Relaxed structures from a DFT study of these cases:
- tetrakis(dimethylamido)hafnium adsorbed on a full inhibitor layer of butylphosphonic acid (bound by BuPO3H2 + OH* → PC4H10O3* + H2O; 1.4 per nm²) on amorphous WO3 with 4.1 OH per nm² (a model of tungsten's native oxide)
- the reaction [C4H9O3P]H* + Hf(NMe2)4 → [C4H9O3P]Hf(NMe2)3* + HNMe2 (Hf(NMe2)4 = tetrakis(dimethylamido)hafnium) at a full inhibitor layer of butylphosphonic acid (bound by BuPO3H2 + OH* → PC4H10O3* + H2O; 1.4 per nm²) on amorphous WO3 with 4.1 OH per nm² (a model of tungsten's native oxide)
- the reaction O-H* + Hf(NMe2)4 → O-Hf(NMe2)3* + HNMe2 (Hf(NMe2)4 = tetrakis(dimethylamido)hafnium) at a full inhibitor layer of butylphosphonic acid (bound by BuPO3H2 + OH* → PC4H10O3* + H2O; 1.4 per nm²) on amorphous WO3 with 4.1 OH per nm² (a model of tungsten's native oxide)
- the reaction Hf(NMe2)4 → HfC8H24N4(H2)* (in which the surface's O-H bond parts, with what it took from the surface in brackets; Hf(NMe2)4 = tetrakis(dimethylamido)hafnium) at a full inhibitor layer of butylphosphonic acid (bound by BuPO3H2 + OH* → PC4H10O3* + H2O; 1.4 per nm²) on amorphous WO3 with 4.1 OH per nm² (a model of tungsten's native oxide)
- tetrakis(dimethylamido)hafnium adsorbed on a full inhibitor layer of butylphosphonic acid (bound by BuPO3H2 + OH* → PC4H10O3* + H2O; 1.4 per nm²), less one molecule per cell, on amorphous WO3 with 4.1 OH per nm² (a model of tungsten's native oxide)
- the reaction O-H* + Hf(NMe2)4 → O-Hf(NMe2)3* + HNMe2 (Hf(NMe2)4 = tetrakis(dimethylamido)hafnium) at a full inhibitor layer of butylphosphonic acid (bound by BuPO3H2 + OH* → PC4H10O3* + H2O; 1.4 per nm²), less one molecule per cell, on amorphous WO3 with 4.1 OH per nm² (a model of tungsten's native oxide)
- the reaction Hf(NMe2)4 → HfC8H24N4(H2)* (in which the surface's O-H bond parts, with what it took from the surface in brackets; Hf(NMe2)4 = tetrakis(dimethylamido)hafnium) at a full inhibitor layer of butylphosphonic acid (bound by BuPO3H2 + OH* → PC4H10O3* + H2O; 1.4 per nm²), less one molecule per cell, on amorphous WO3 with 4.1 OH per nm² (a model of tungsten's native oxide)
- the reaction [C4H9O3P]H* + Hf(NMe2)4 → [C4H9O3P]Hf(NMe2)3* + HNMe2 (Hf(NMe2)4 = tetrakis(dimethylamido)hafnium) at a full inhibitor layer of butylphosphonic acid (bound by BuPO3H2 + OH* → PC4H10O3* + H2O; 1.4 per nm²), less one molecule per cell, on amorphous WO3 with 4.1 OH per nm² (a model of tungsten's native oxide)

They can include metastable forms and reference structures, such as a clean host or a free molecule. Learned potentials proposed many of the starting structures, and made any amorphous part.

A slab (C16H48HfN4O79P2W24), relaxed in r2SCAN+rVV10 with the first 41 atoms held:
174
Lattice="13 0 0 -6.5 11.2583 0 0 0 30" pbc="T T F"
O 9.265 6.312 6
O 4.03 7.802 6.834
O 5.083 1.396 6.901
O 6.802 7.093 6.995
W 8.525 6.497 7.505
O 9.619 2.319 7.848
W 5.19 7.299 7.954
O -4.59 11.031 8.09
O 8.461 4.839 8.161
O -3.351 7.589 8.39
W 5.209 1.922 8.495
O -0.436 8.037 8.541
O 4.078 3.421 8.591
O 6.772 2.964 8.651
O 0 2.267 8.779
O 4.562 5.848 8.786
O 1.914 5.646 9.039
W 8.707 3.062 9.056
O 5.324 8.605 9.173
O 6.236 0.538 9.312
O -2.498 9.727 9.434
O 3.776 1.086 9.534
O 7.17 6.813 9.628
W -1.751 8.041 9.59
W 3.143 4.679 9.686
W -3.952 10.958 9.659
O -5.116 9.355 10.006
O -2.032 6.262 10.066
O 8.383 1.628 10.191
O 9.856 3.882 10.182
O 2.038 3.284 10.321
W 0.402 2.379 10.408
O 1.269 0.734 10.642
W 6.707 8.163 10.662
O -0.513 4.042 10.75
W 7.045 0.512 11.014
O 11.819 1.503 11.228
O 2.555 7.682 11.188
O 1.342 10.29 11.179
O 3.686 5.254 11.291
O -0.996 8.367 11.286
O 5.686 9.836 11.314
W -1.921 4.964 11.409
O 5.261 7.307 11.647
O 5.394 0.194 11.768
O -3.489 10.366 11.783
O 9.24 5.731 11.99
O 7.734 7.877 12.212
W 5.117 11.238 12.21
W 3.574 7.017 12.36
O 7.253 1.727 12.511
O -1.009 6.09 12.457
O 3.249 1.661 12.6
O 3.457 10.969 12.714
O 0.629 2.675 12.783
O 10.535 3.706 12.755
W 3.881 0.123 12.942
W -0.708 8.17 13.203
W 8.773 6.793 13.347
O -2.71 7.707 13.349
O 1.03 8.768 13.29
O 2.301 6.059 13.512
O 3.588 8.448 13.575
O -1.371 9.713 13.668
O 6.096 11.221 13.673
O 7.234 5.896 14.044
O 4.605 5.843 14.082
O 5.311 0.958 14.232
W 6.82 1.89 14.308
O 7.948 0.034 14.375
O 2.618 3.533 14.398
O 6.126 3.49 14.372
W 2.387 9.782 14.354
W 0.764 3.139 14.46
O 9.681 5.432 14.547
O -3.712 10.915 14.527
O 8.66 2.829 14.577
W 10.222 3.689 14.594
O -0.801 4.065 14.633
O 10.987 1.802 14.756
O -0.529 7.33 14.834
O -4.705 8.161 14.898
W 2.994 5.277 15.09
O 3.956 10.489 15.344
W 6.038 5.506 15.408
O 0.521 1.683 15.45
H -0.879 6.666 15.471
W -4.627 9.785 15.619
W 11.789 0.452 15.669
O 1.776 9.061 15.818
O 1.251 4.628 15.881
O 4.378 4.672 16.143
H 2.13 7.535 16.128
O 6.708 10.386 16.068
O 2.703 6.727 16.172
O 6.955 1.644 16.281
H 0.512 5.14 16.336
O 6.036 6.971 16.265
O 10.378 3.836 16.541
H 0.448 9.937 16.461
H 7.191 3.567 16.63
O 7.088 4.534 16.622
O -0.352 10.485 16.641
H 4.204 1.257 16.696
O -0.861 5.678 16.96
O -3.746 9.661 17.071
P 6.361 0.619 17.321
O 11.531 0.985 17.281
H 8.766 6.18 17.284
H 2.715 2.953 17.585
P -1.749 4.635 17.572
C 4.695 1.143 17.671
H 3.369 9.408 17.672
H -2.973 7.282 17.816
H 5.182 3.226 18.011
H -1.125 2.609 18.057
H 4.206 0.308 18.179
C -3.678 6.522 18.161
O -0.894 3.53 18.305
O 7.285 0.573 18.5
C 4.593 2.433 18.482
H 3.291 10.97 18.504
C 3.144 2.899 18.593
H 2.23 7.475 18.646
H 3.568 5.018 18.728
C -2.889 5.343 18.744
H 7.916 8.035 18.696
C 3.348 9.892 18.66
H 6.656 5.854 18.767
H -2.261 9.162 18.911
H 2.559 2.144 19.13
H 9.451 4.536 19.073
H -0.608 8.589 19.117
H 4.315 9.669 19.139
C 8.351 7.147 19.163
C 3.008 4.254 19.273
H 1.963 4.569 19.316
H 9.069 1.896 19.515
H 5.018 2.274 19.48
N 2.243 9.426 19.457
H -2.299 5.657 19.613
C 7.23 6.221 19.619
C 2.256 7.992 19.616
C -1.47 9.004 19.655
H -4.086 7.505 20.032
H 3.174 7.655 20.126
H 7.61 5.354 20.164
H 1.407 7.656 20.216
H 3.394 4.223 20.296
H 6.543 6.746 20.287
N -1.116 10.234 20.335
H -3.05 11.092 20.304
H -1.824 8.232 20.36
Hf 0.868 10.685 20.388
C 8.836 2.199 20.537
H 8.293 3.157 20.486
C -2.243 10.831 21.007
H 9.784 2.396 21.063
N 8.053 1.193 21.215
H 4.555 0.488 21.526
H -2.686 10.151 21.753
N 1.164 9.636 22.2
H 3.192 10.165 22.189
H -0.769 8.92 22.535
C 7.743 1.599 22.568
H 7.227 2.572 22.59
H 2.86 8.534 22.808
C 2.486 9.57 22.772
H 0.524 7.799 23.016
C 0.228 8.86 22.969
H 7.107 0.859 23.058
H 8.655 1.706 23.177
H 2.496 9.945 23.808
H 0.176 9.208 24.014

A slab (C16H48HfN4O79P2W24), relaxed in r2SCAN+rVV10 with the first 41 atoms held:
174
Lattice="13 0 0 -6.5 11.2583 0 0 0 30" pbc="T T F"
O 9.265 6.312 6
O 4.03 7.802 6.834
O 5.083 1.396 6.901
O 6.802 7.093 6.995
W 8.525 6.497 7.505
O 9.619 2.319 7.848
W 5.19 7.299 7.954
O -4.59 11.031 8.09
O 8.461 4.839 8.161
O -3.351 7.589 8.39
W 5.209 1.922 8.495
O -0.436 8.037 8.541
O 4.078 3.421 8.591
O 6.772 2.964 8.651
O 0 2.267 8.779
O 4.562 5.848 8.786
O 1.914 5.646 9.039
W 8.707 3.062 9.056
O 5.324 8.605 9.173
O 6.236 0.538 9.312
O -2.498 9.727 9.434
O 3.776 1.086 9.534
O 7.17 6.813 9.628
W -1.751 8.041 9.59
W 3.143 4.679 9.686
W -3.952 10.958 9.659
O -5.116 9.355 10.006
O -2.032 6.262 10.066
O 8.383 1.628 10.191
O 9.856 3.882 10.182
O 2.038 3.284 10.321
W 0.402 2.379 10.408
O 1.269 0.734 10.642
W 6.707 8.163 10.662
O -0.513 4.042 10.75
W 7.045 0.512 11.014
O 11.819 1.503 11.228
O 2.555 7.682 11.188
O 1.342 10.29 11.179
O 3.686 5.254 11.291
O -0.996 8.367 11.286
O 5.687 9.835 11.315
W -1.921 4.965 11.409
O 5.26 7.307 11.648
O 5.394 0.194 11.768
O -3.489 10.365 11.783
O 9.24 5.731 11.99
O 7.732 7.875 12.214
W 5.118 11.238 12.21
W 3.573 7.017 12.36
O 7.251 1.732 12.508
O -1.009 6.09 12.458
O 3.247 1.66 12.598
O 3.459 10.969 12.71
O 0.629 2.674 12.783
O 10.536 3.704 12.755
W 3.88 0.124 12.941
W -0.709 8.17 13.202
W 8.773 6.792 13.348
O -2.712 7.709 13.346
O 1.029 8.765 13.29
O 2.303 6.059 13.516
O 3.586 8.449 13.575
O -1.371 9.714 13.666
O 6.094 11.22 13.676
O 4.606 5.845 14.089
O 7.235 5.899 14.052
O 5.31 0.961 14.228
W 6.819 1.893 14.305
O 7.947 0.032 14.367
O 2.619 3.534 14.397
O 6.126 3.492 14.373
W 2.386 9.781 14.357
W 0.765 3.139 14.46
O 9.684 5.432 14.546
O -3.713 10.916 14.526
O 8.659 2.829 14.577
W 10.223 3.687 14.593
O -0.799 4.065 14.633
O 10.986 1.802 14.754
O -0.533 7.333 14.836
O -4.699 8.161 14.903
W 2.995 5.275 15.094
O 3.952 10.491 15.344
O 0.522 1.682 15.45
W 6.038 5.505 15.414
H -0.88 6.664 15.469
W -4.626 9.787 15.62
W 11.79 0.451 15.668
O 1.767 9.062 15.818
O 1.253 4.623 15.887
O 4.377 4.67 16.149
H 2.121 7.526 16.135
O 6.706 10.384 16.067
O 2.701 6.725 16.179
O 6.957 1.636 16.274
H 0.514 5.136 16.341
O 6.038 6.968 16.276
H 0.403 9.921 16.422
O 10.38 3.835 16.54
H 7.193 3.562 16.627
O 7.086 4.528 16.627
O -0.388 10.483 16.597
H 4.206 1.287 16.737
O -0.858 5.675 16.96
O -3.745 9.67 17.072
P 6.365 0.598 17.303
O 11.535 0.988 17.279
H 8.748 6.148 17.269
P -1.75 4.636 17.572
C 4.719 1.153 17.697
H 2.764 2.994 17.708
H 3.395 9.393 17.685
H -2.992 7.268 17.761
H 5.256 3.224 18.029
H -1.125 2.61 18.059
C -3.69 6.514 18.131
H 4.225 0.326 18.213
O -0.9 3.532 18.313
O 7.313 0.504 18.459
C 4.672 2.44 18.52
H 3.33 10.965 18.5
H 7.872 8.012 18.619
C 3.239 2.935 18.694
C -2.893 5.353 18.737
H 2.293 7.471 18.706
C 3.392 9.89 18.668
H 3.703 5.047 18.787
H 6.702 5.775 18.829
H -2.177 9.08 18.812
H -0.515 8.537 19.036
H 9.451 4.546 19.078
C 8.343 7.163 19.122
H 4.368 9.672 19.131
H 2.665 2.195 19.264
C 3.167 4.295 19.372
H 9.071 1.892 19.526
H 5.136 2.267 19.498
H 2.132 4.628 19.477
N 2.303 9.432 19.49
H -2.304 5.684 19.599
C -1.396 8.92 19.566
C 7.26 6.231 19.65
C 2.323 8.001 19.67
H -4.088 7.583 19.959
H 3.244 7.673 20.179
H -1.746 8.124 20.246
H 8.059 3.14 20.269
H 7.676 5.426 20.261
H 6.551 6.777 20.276
H 1.478 7.669 20.278
N -1.085 10.142 20.282
H -3.051 10.925 20.256
H 3.616 4.265 20.368
Hf 0.875 10.669 20.377
C 8.686 2.257 20.48
C -2.236 10.687 20.958
H 9.539 2.603 21.084
N 7.934 1.233 21.167
H 4.525 0.349 21.488
H -2.654 9.982 21.695
N 1.177 9.678 22.221
H 3.136 10.414 22.322
H 6.874 2.61 22.375
H -0.687 8.763 22.445
C 7.478 1.693 22.459
H 2.949 8.74 22.885
C 0.288 8.798 22.93
C 2.471 9.732 22.856
H 6.875 0.926 22.952
H 0.688 7.771 22.982
H 8.323 1.926 23.128
H 2.393 10.077 23.899
H 0.146 9.121 23.975

A slab (C16H48HfN4O79P2W24), relaxed in r2SCAN+rVV10 with the first 41 atoms held:
174
Lattice="13 0 0 -6.5 11.2583 0 0 0 30" pbc="T T F"
O 9.265 6.312 6
O 4.03 7.802 6.834
O 5.083 1.396 6.901
O 6.802 7.093 6.995
W 8.525 6.497 7.505
O 9.619 2.319 7.848
W 5.19 7.299 7.954
O -4.59 11.031 8.09
O 8.461 4.839 8.161
O -3.351 7.589 8.39
W 5.209 1.922 8.495
O -0.436 8.037 8.541
O 4.078 3.421 8.591
O 6.772 2.964 8.651
O 0 2.267 8.779
O 4.562 5.848 8.786
O 1.914 5.646 9.039
W 8.707 3.062 9.056
O 5.324 8.605 9.173
O 6.236 0.538 9.312
O -2.498 9.727 9.434
O 3.776 1.086 9.534
O 7.17 6.813 9.628
W -1.751 8.041 9.59
W 3.143 4.679 9.686
W -3.952 10.958 9.659
O -5.116 9.355 10.006
O -2.032 6.262 10.066
O 8.383 1.628 10.191
O 9.856 3.882 10.182
O 2.038 3.284 10.321
W 0.402 2.379 10.408
O 1.269 0.734 10.642
W 6.707 8.163 10.662
O -0.513 4.042 10.75
W 7.045 0.512 11.014
O 11.819 1.503 11.228
O 2.555 7.682 11.188
O 1.342 10.29 11.179
O 3.686 5.254 11.291
O -0.996 8.367 11.286
O 5.691 9.837 11.323
W -1.917 4.962 11.406
O 5.258 7.306 11.651
O 5.398 0.199 11.778
O -3.486 10.359 11.794
O 9.231 5.73 11.993
O 7.725 7.878 12.223
W 5.119 11.242 12.211
W 3.576 7.001 12.347
O 7.241 1.759 12.502
O -1.011 6.09 12.47
O 3.243 1.651 12.622
O 3.458 10.961 12.715
O 0.615 2.671 12.813
O 10.523 3.704 12.773
W 3.884 0.114 12.95
W -0.714 8.158 13.19
W 8.772 6.789 13.345
O 1.028 8.756 13.283
O -2.715 7.711 13.352
O 2.297 6.045 13.516
O 3.578 8.433 13.579
O -1.364 9.707 13.663
O 6.088 11.234 13.684
O 4.602 5.829 14.081
O 7.225 5.9 14.052
O 5.321 0.959 14.239
O 7.947 0.031 14.343
W 6.83 1.894 14.296
W 2.382 9.773 14.329
O 2.611 3.516 14.422
O 6.128 3.488 14.414
W 0.75 3.131 14.488
O -3.699 10.903 14.549
O 8.653 2.818 14.6
W 10.214 3.694 14.593
O 9.673 5.443 14.57
O -0.813 4.062 14.665
O 10.974 1.798 14.795
O -0.525 7.329 14.837
O -4.7 8.155 14.919
W 2.988 5.265 15.082
O 3.951 10.472 15.343
W 6.033 5.517 15.413
H -0.896 6.64 15.425
O 0.507 1.677 15.484
W -4.622 9.776 15.637
W 11.776 0.438 15.678
O 1.761 9.075 15.806
O 1.25 4.622 15.901
H 2.106 7.52 16.047
O 6.708 10.373 16.068
O 4.372 4.685 16.155
O 2.688 6.729 16.165
O 6.967 1.59 16.29
O 6.012 6.985 16.269
H 0.394 9.891 16.333
H 0.511 5.131 16.361
O -0.411 10.429 16.547
H 4.159 1.218 16.65
H 7.239 3.611 16.619
O 10.355 3.845 16.563
O 7.095 4.569 16.646
O -0.848 5.647 17.025
O -3.754 9.652 17.101
P 6.311 0.548 17.244
O 11.51 0.928 17.309
H 8.826 6.292 17.345
C 4.659 1.094 17.619
H 2.692 2.917 17.573
P -1.765 4.609 17.6
H 3.586 9.213 17.738
H 5.166 3.172 17.946
H -2.882 7.312 17.953
H 4.155 0.266 18.126
H -1.166 2.566 18.056
C -3.621 6.562 18.249
O -0.945 3.478 18.345
H 2.091 7.348 18.287
C 4.584 2.385 18.433
O 7.193 0.415 18.463
C 3.139 2.857 18.571
H 3.573 4.971 18.695
H 6.649 6.041 18.725
H 3.544 10.682 18.73
C -2.892 5.327 18.786
C 3.438 9.595 18.757
H 8.051 8.119 18.857
H -0.778 8.926 18.998
H 2.559 2.104 19.117
H 9.407 4.538 19.071
H 8.934 1.951 19.323
C 3.022 4.211 19.255
H 1.978 4.527 19.317
C 8.415 7.173 19.267
C 1.957 7.781 19.284
N 2.144 9.207 19.261
H -2.42 9.466 19.3
H 5.027 2.224 19.423
H 4.247 9.176 19.374
C 7.225 6.288 19.618
H -2.303 5.576 19.677
H 0.965 7.514 19.652
C -1.494 9.155 19.8
H 2.705 7.299 19.934
H 7.535 5.349 20.083
H -4.031 7.427 20.179
H 3.429 4.18 20.269
H 6.56 6.793 20.322
H -1.703 8.212 20.331
Hf 0.939 10.652 20.297
C 8.852 2.179 20.388
H 8.298 3.125 20.485
N -0.977 10.18 20.691
H 9.865 2.355 20.779
N 8.182 1.11 21.099
H -2.846 10.994 21.231
C -1.932 10.59 21.69
H 3.605 10.541 21.846
H 3.784 8.771 21.893
N 1.798 9.488 21.901
H 1.76 7.388 22.128
H 0.175 8.199 22.177
H 4.993 0.108 22.33
C 3.188 9.622 22.261
H -2.237 9.75 22.332
C 8.084 1.4 22.514
C 1.224 8.292 22.46
H 7.52 2.326 22.697
H 7.581 0.588 23.045
H 9.077 1.53 22.974
H 3.311 9.644 23.353
H 1.289 8.305 23.558

A slab (C16H48HfN4O79P2W24), relaxed in r2SCAN+rVV10 with the first 41 atoms held:
174
Lattice="13 0 0 -6.5 11.2583 0 0 0 30" pbc="T T F"
O 9.265 6.312 6
O 4.03 7.802 6.834
O 5.083 1.396 6.901
O 6.802 7.093 6.995
W 8.525 6.497 7.505
O 9.619 2.319 7.848
W 5.19 7.299 7.954
O -4.59 11.031 8.09
O 8.461 4.839 8.161
O -3.351 7.589 8.39
W 5.209 1.922 8.495
O -0.436 8.037 8.541
O 4.078 3.421 8.591
O 6.772 2.964 8.651
O 0 2.267 8.779
O 4.562 5.848 8.786
O 1.914 5.646 9.039
W 8.707 3.062 9.056
O 5.324 8.605 9.173
O 6.236 0.538 9.312
O -2.498 9.727 9.434
O 3.776 1.086 9.534
O 7.17 6.813 9.628
W -1.751 8.041 9.59
W 3.143 4.679 9.686
W -3.952 10.958 9.659
O -5.116 9.355 10.006
O -2.032 6.262 10.066
O 8.383 1.628 10.191
O 9.856 3.882 10.182
O 2.038 3.284 10.321
W 0.402 2.379 10.408
O 1.269 0.734 10.642
W 6.707 8.163 10.662
O -0.513 4.042 10.75
W 7.045 0.512 11.014
O 11.819 1.503 11.228
O 2.555 7.682 11.188
O 1.342 10.29 11.179
O 3.686 5.254 11.291
O -0.996 8.367 11.286
O 5.697 9.857 11.319
W -1.935 4.953 11.418
O 5.266 7.321 11.632
O 5.394 0.16 11.747
O -3.491 10.396 11.772
O 9.227 5.718 11.982
O 7.756 7.894 12.184
W 5.125 11.244 12.226
W 3.565 7.03 12.386
O 3.286 1.707 12.528
O 7.236 1.696 12.51
O -1.021 6.087 12.451
O 0.636 2.652 12.722
O 10.568 3.699 12.728
O 3.467 10.976 12.715
W 3.89 0.172 12.918
W -0.801 8.143 13.223
W 8.72 6.767 13.342
O -2.716 7.691 13.339
O 0.999 8.762 13.321
O 2.242 6.114 13.48
O 3.613 8.491 13.553
O -1.398 9.713 13.684
O 6.105 11.213 13.702
O 4.56 5.855 14.01
O 7.228 5.932 14.016
O 5.3 0.955 14.224
W 6.809 1.916 14.335
O 6.112 3.504 14.31
O 2.627 3.582 14.285
W 2.308 9.745 14.293
O 7.96 0.038 14.361
W 0.782 3.169 14.392
O 8.679 2.844 14.481
O 9.697 5.428 14.53
O -3.743 10.974 14.474
W 10.223 3.694 14.6
O -0.775 4.092 14.572
O 11.01 1.804 14.729
O -4.707 8.191 14.846
O -0.57 7.321 14.853
W 3.053 5.298 15.028
O 0.558 1.73 15.414
O 3.99 10.513 15.357
W 6.108 5.465 15.523
H -0.853 6.625 15.496
W 11.791 0.447 15.635
W -4.603 9.811 15.567
O 1.838 9.096 15.837
O 1.293 4.58 15.877
O 4.399 4.655 16.12
O 2.727 6.718 16.143
H 2.187 7.544 16.12
O 6.761 10.432 16.085
O 7.02 1.68 16.22
H 0.552 5.086 16.318
O 5.991 7.004 16.273
O 10.405 3.782 16.499
O 7.241 4.632 16.511
H -0.684 10.367 16.921
H 1.863 10.462 16.937
O -0.871 5.611 16.956
H 8.675 6.368 17.023
O -3.646 9.683 16.973
H 4.889 0.523 17.34
O 11.606 1.013 17.29
H 3.007 1.663 17.333
H 0.936 2.65 17.395
O 8.457 0.007 17.492
P 7.179 0.943 17.602
P -1.836 4.648 17.591
H -2.982 7.372 17.564
H 0.047 8.377 17.69
C -0.783 11.154 17.677
H 1.812 0.428 17.826
C -3.755 6.677 17.9
C 2.298 1.357 18.109
N 1.283 2.403 18.322
H 2.799 3.894 18.269
H 7.863 8.224 18.378
H 6.123 9.264 18.376
O -1.19 3.619 18.525
C -3.116 5.451 18.533
H 4.61 10.158 18.452
O 7.378 1.866 18.733
H 9.127 4.684 18.726
H 6.637 6.041 18.685
H 1.212 4.446 18.845
H -1.151 7.782 18.825
C -0.157 8.227 18.752
C 1.923 3.623 18.864
C 8.324 7.38 18.891
H 2.845 1.187 19.037
C 5.481 9.858 19.036
H -2.082 10.145 19.041
H 9.4 1.784 19.116
H 0.566 7.492 19.115
C -1.078 10.584 19.068
Hf -0.735 1.743 19.333
H -2.654 5.715 19.493
C 7.229 6.499 19.478
C -0.085 9.524 19.547
H 0.93 9.929 19.509
H -4.924 10.088 19.625
N 6.172 11.012 19.585
H -4.068 7.81 19.699
H 5.398 0.155 19.781
H 5.137 9.191 19.841
H 3.169 10.838 19.818
N 10.01 1.659 19.932
H 2.23 3.429 19.892
H 7.636 5.696 20.097
H 6.558 7.087 20.107
C -5.632 10.589 20.297
C 9.574 0.383 20.541
H 10.077 3.695 20.512
H -0.29 9.313 20.602
H 1.383 0.182 20.748
H -0.231 4.446 20.68
H 8.528 0.46 20.848
H 8.56 2.85 20.905
C 9.648 2.758 20.855
H 7.127 9.878 21.102
N -0.258 2.403 21.208
H 10.2 0.167 21.407
C -0.134 3.81 21.559
H 10.049 2.535 21.843
H 0.836 4.02 22.03
H 12.63 0.547 22.198
H -0.911 4.106 22.28
C -0.194 1.599 22.416
H 0.783 1.691 22.913
H -0.952 1.926 23.144

A slab (C8H24O79P2W24), relaxed in r2SCAN+rVV10 with the first 41 atoms held:
137
Lattice="13 0 0 -6.5 11.2583 0 0 0 27.5" pbc="T T F"
O 9.265 6.312 6
O 4.03 7.802 6.834
O 5.083 1.396 6.901
O 6.802 7.093 6.995
W 8.525 6.497 7.505
O 9.619 2.319 7.848
W 5.19 7.299 7.954
O -4.59 11.031 8.09
O 8.461 4.839 8.161
O -3.351 7.589 8.39
W 5.209 1.922 8.495
O -0.436 8.037 8.541
O 4.078 3.421 8.591
O 6.772 2.964 8.651
O 0 2.267 8.779
O 4.562 5.848 8.786
O 1.914 5.646 9.039
W 8.707 3.062 9.056
O 5.324 8.605 9.173
O 6.236 0.538 9.312
O -2.498 9.727 9.434
O 3.776 1.086 9.534
O 7.17 6.813 9.628
W -1.751 8.041 9.59
W 3.143 4.679 9.686
W -3.952 10.958 9.659
O -5.116 9.355 10.006
O -2.032 6.262 10.066
O 8.383 1.628 10.191
O 9.856 3.882 10.182
O 2.038 3.284 10.321
W 0.402 2.379 10.407
O 1.269 0.734 10.642
W 6.707 8.163 10.662
O -0.513 4.042 10.75
W 7.045 0.512 11.014
O 11.819 1.503 11.228
O 2.555 7.682 11.188
O 1.342 10.29 11.179
O 3.686 5.254 11.291
O -0.996 8.367 11.286
O 5.687 9.838 11.303
W -1.931 4.963 11.417
O 5.266 7.31 11.638
O 5.392 0.178 11.75
O -3.487 10.376 11.764
O 9.241 5.73 11.981
O 7.751 7.888 12.192
W 5.12 11.233 12.212
W 3.57 7.041 12.383
O 3.251 1.675 12.549
O 7.251 1.705 12.516
O -1.014 6.087 12.45
O 10.546 3.699 12.733
O 3.465 10.978 12.701
O 0.639 2.661 12.761
W 3.876 0.145 12.928
W -0.727 8.172 13.217
W 8.759 6.79 13.343
O -2.713 7.702 13.347
O 1.017 8.765 13.299
O 2.293 6.061 13.487
O 3.592 8.464 13.572
O -1.384 9.717 13.676
O 6.1 11.195 13.678
O 4.599 5.832 14.041
O 7.227 5.922 14.012
O 5.286 0.964 14.206
W 6.801 1.892 14.326
O 6.14 3.498 14.34
O 7.941 0.033 14.39
W 0.776 3.137 14.441
O 2.632 3.526 14.364
W 2.341 9.765 14.386
O 8.678 2.826 14.55
O 9.682 5.42 14.525
O -3.741 10.934 14.491
W 10.227 3.685 14.591
O -0.792 4.061 14.601
O 10.998 1.792 14.722
O -0.551 7.326 14.833
O -4.715 8.182 14.871
W 3.028 5.265 15.061
O 3.967 10.487 15.331
O 0.513 1.69 15.44
W 6.056 5.538 15.431
H -0.858 6.661 15.498
W -4.629 9.802 15.603
W 11.781 0.439 15.653
O 1.267 4.62 15.843
O 1.78 9.038 15.832
O 4.414 4.668 16.123
O 2.731 6.709 16.139
O 6.717 10.417 16.097
O 6.942 1.636 16.235
O 5.937 7.068 16.162
H 2.157 7.515 16.154
H 0.531 5.134 16.294
O 10.399 3.825 16.522
O 7.152 4.697 16.59
O -0.845 5.676 16.906
O -3.704 9.663 17.022
O 11.435 0.992 17.261
H 7.472 3.953 17.277
H 8.934 6.398 17.36
P -1.708 4.628 17.542
H 9.627 0.946 17.635
O 8.723 0.583 17.712
P 7.506 1.575 17.683
H -1.07 2.601 17.996
H -2.728 7.339 18.002
H -0.419 11.024 18.125
O 7.852 2.951 18.167
O -0.824 3.52 18.233
C -3.493 6.607 18.27
H 5.331 1.313 18.502
C 6.25 0.729 18.619
H 6.717 6.312 18.679
C -2.806 5.325 18.755
H 9.477 4.544 19.019
H -4.71 8.203 19.003
C 8.577 7.2 19.329
H -2.193 5.531 19.64
C 7.324 6.373 19.584
H 7.559 5.353 19.896
C 6.6 0.54 20.094
H 1.036 11.236 20.175
H -3.859 7.33 20.261
H 6.712 6.824 20.367
H -1.185 10.097 20.367
H 6.778 1.516 20.556
H 4.563 0.37 20.764
C -1.002 11.064 20.849
C -0.655 10.855 22.316
H 0.264 10.273 22.422
H 6.001 0.553 22.821
H -1.449 10.325 22.844
